Calculated properties

Formula & Symmetry & System & measured & Functional & Formation energy from the elements [eV per atom] \\
\hline
ScW$_2$Re$_2$B$_5$ & Cmcm & - & - & r2SCAN & -0.5 \\
OsSbAs & Pmn2$_1$ & - & - & r2SCAN & -0.1 \\
mackinawite (FeS) & P4/nmm & no spin & FeS (phase not stated): formation enthalpy -96.2 kJ/mol (298 K) & r2SCAN & -0.3 \\
TaMo$_2$N$_2$ & P6$_3$/mmc & - & - & r2SCAN & -0.7 \\
Mn$_3$Co$_6$Sn$_2$As & Cmmm & - & - & r2SCAN & -0.2 \\
CuMnTeO$_6$ & P4$_2$nm & - & - & HSE06 & -1.1 \\
RbSiI3 & R3m & - & - & r2SCAN+rVV10 & -0.7 \\
ZrCu & Cm & - & - & r2SCAN & -0.1 \\
Bi$_2$Te$_3$ & P-3m1 & - & Bi2Te3 (R-3m): formation enthalpy -77.4 kJ/mol (298 K) & PBE & -0.2 \\
LiSiBO$_4$ & Pc & - & - & r2SCAN & -2.8 \\
CaAuAs & P6$_3$/mmc & - & - & r2SCAN+rVV10 & -1.0 \\
Rb$_3$AsSe$_4$ & Pnma & - & - & r2SCAN+rVV10 & -1.0 \\
MnPdF$_6$ & P312 & - & - & r2SCAN+U & -2.1 \\
Ta5Ni4Os3 & P4/mmm & - & - & r2SCAN & -0.3 \\
CoF3 & C2 & - & CoF3 (R-3c): formation enthalpy -790 kJ/mol (298 K) & r2SCAN+U & -2.1 \\
LiCuTiBr$_6$ & P1 & - & - & HSEsol & -1.2 \\
quaternary Heusler MnCoNiSn & F-43m & - & - & PBE & -0.1 \\
KRh$_2$S$_2$ & I4/mmm & - & - & r2SCAN & -0.6 \\
CaBeF$_4$ & I4$_1$/amd & - & - & r2SCAN & -3.9 \\
Y$_2$TeI$_4$ & P2$_1$/m & - & - & r2SCAN+D4 & -1.6 \\
ZnRh₂Tb & Fm3̄m & - & - & PBE & -0.6 \\
BiMn$_5$Te$_8$ & P3m1 & - & - & r2SCAN+rVV10 & -0.4 \\
Th3P4-type Ti$_3$N$_4$ & I-43d & - & - & r2SCAN & -1.5 \\
BeSn(BO3)2 & R-3 & - & - & r2SCAN & -2.3 \\